Calculated properties

crystal; space group; case; method; remark; result
Mo3ReS6Se2; Cm; chlorine atom occupying a sulfur lattice site (site 1 of 6), 8.33% Cl doping; PBE+D3(BJ); -; N(E) within ~0.4 eV of E_F 0.178 states/eV per atom
Ga6Se3Te2S; -; freestanding sheet; PBE0@PBE; -; "computed widest band gap in the vicinity of the Fermi level 3.482 eV; computed HOMO-LUMO gap 3.482 eV"
Al4TeSe2S; P3m1; ε_biaxial = +0.75%, strain plane (0001) in the ordered-cell basis; PBEsol+D3(BJ); -; "computed widest band gap in the vicinity of the Fermi level 0.776 eV; computed HOMO-LUMO gap 0.776 eV"
V2WTa3C6; P-6; -; PBEsol; -; N(E) within ~0.4 eV of E_F 0.498 states/eV per atom
Sb2Te3; -; sheet; LAK; -; conduction band minimum below the vacuum level 4.08 eV
InGaAl2O6 (indium gallium aluminum oxide); Cm; -; PBE; -; cell volume per atom 11.2 Å^3/atom
Th2CoAu3; P-6m2; -; r2SCAN; doubtful: the cell and its end members may not have kept one structure; mixing energy relative to ThAu2 and ThCo2 in the P6/mmm structure 87.74 meV per atom
3R graphite (carbon); -; freestanding sheet, 2L; r2SCAN+rVV10; -; energy of cleavage 0.40 J/m²
TaW2Si6; C2/m; V substituting for Ta, 1 in 5; PBEsol; -; substitutional energy -0.01 eV
NbV3O10 (niobium vanadium oxide); Pm; -; r2SCAN; -; conduction-band effective mass 1.24 mₑ
TaNb7N8; Pmm2; V substituting for Nb (site 5 of 7), 14.3% V; PBE; -; N(E) within ~0.4 eV of E_F 0.233 states/eV per atom
Ti2TaVSi8; C222; -; PBEsol; -; cell volume per atom 13.6 Å^3/atom